DFT results

When a (100)-oriented InZnCsP2 surface [#12] (thickness t = 13.3 Å) is calculated with HISS+SOC, the ionization energy is 4.11 eV.
When the (010) surface of LiCaGaN2 [P21/c] (13.8 Å film) is calculated with r²SCAN, the ionization energy is 4.00 eV.
When a (010)-oriented KAsF6 surface [#12] (thickness t = 3.8 Å) is calculated with r²SCAN, the ionization energy is 9.90 eV.
When a two-dimensional crystal of P [#164] (number of layers: 3) is calculated with HSE06+D3(BJ), the ionization energy is 5.74 eV.
We ran vdW-DF2 on the (100) surface of Bi2O2Se [C2/c] (8.3 Å film) and found that its ionization energy is 4.69 eV. When Bi2O2Se (I4/mmm) is measured, the ionisation energy is 5.1 eV (n-type, valence band level).
We ran r2SCAN+D4 on a (110)-oriented Mg2SeTe surface [#122] (thickness t = 13.1 Å) and found that its ionization energy is 6.20 eV.
We ran GGA-PBEsol on a (001)-oriented NaP surface [#19] (thickness t = 10.0 Å) and found that its ionization energy is 2.66 eV.
We ran r2SCAN+D3(BJ) on a (110)-oriented BiGaPd2Ti2 surface [#122] (thickness t = 8.6 Å) and found that its ionization energy is 4.10 eV.
We ran HISS on a (010)-oriented HgTi2Br4 surface [#12] (thickness t = 8.6 Å) and found that its ionization energy is 4.84 eV.
When a (010)-oriented Ag2TeS3 surface [#9] (thickness t = 17.0 Å) is calculated with r²SCAN, the ionization energy is 5.29 eV.
When a thin (11-20)-oriented layer of ZnKP (thickness ≈ 10 Å, indices referred to the ordered cell, Cs substituted for the outermost K) is calculated with HSE, the ionization energy is 3.51 eV.
We ran GGA-PBEsol on a (11-20)-oriented HgGe2S2 surface [#166] (thickness t = 3.6 Å) and found that its ionization energy is 4.74 eV.
When a (11-20)-oriented Al5As2Sb3 surface [#160] (thickness t = 6.3 Å) is calculated with LDA, the ionization energy is 5.19 eV.
We ran HSE06+D3 on a two-dimensional crystal of ScBr2I [#12] (number of layers: 2) and found that its ionization energy is 7.50 eV.
When a two-dimensional crystal of W2Se3Te [#10] (number of layers: 2) is calculated with sX-LDA, the ionization energy is 4.99 eV.
We ran GGA-PBEsol on a (110)-oriented Sn2GeSi2 surface [#12] (H-capped slab of thickness 8.2 Å) and found that its ionization energy is 4.77 eV.
We ran r²SCAN on a (11-20)-oriented BiLi2CsBr6 surface [#148] (thickness t = 3.5 Å) and found that its ionization energy is 6.75 eV.
We ran SOGGA on a two-dimensional crystal of LaAt3 and found that its ionization energy is 5.44 eV.
We ran GGA-PBEsol on a (010)-oriented AuBaSbTe3 surface [#11] (thickness t = 6.7 Å) and found that its ionization energy is 4.25 eV.
When Se substituting for O (site 1 of 3) in a sheet of AsO2 (1 in every 16 substituted) is calculated with LDA (remark: doubtful), the ionization energy is 7.37 eV.
When a (100)-oriented Sc2YN3 surface [#129] (thickness t = 6.5 Å) is calculated with HSE, the ionization energy is 3.69 eV.
When a (010)-oriented WYN3 surface [#12] (thickness t = 7.1 Å) is calculated with HSE12s, the ionization energy is 5.32 eV.
We ran GGA-PBEsol on a (11-20)-oriented HgCd3S2Te2 surface [#156] (thickness t = 6.5 Å) and found that its ionization energy is 5.55 eV.
We ran MS0 on a (010)-oriented Hg2MgSeTe2 surface [#8] (thickness t = 6.8 Å) and found that its ionization energy is 5.41 eV.